Calculated properties

Task: estimate the r2SCAN+rVV10 result for TiCl4 adsorbed on a full inhibitor layer of acetic acid (bound by AcOH + OH* → C2H3O2* + H2O; 3.4 per nm²) on amorphous SiO2 with 4.1 OH per nm² (1.45 nm² cell) (remark: one patch of a glass that a learned potential made; the slab has a lower form).
Answer: minimum Ti(molecule)–O(inhibitor) distance 2.14 Å, Δz of the precursor's Ti from the undisturbed layer's top heavy atom, positive above it -0.2 Å and net charge of the adsorbed molecule by Bader charge analysis -0.06 e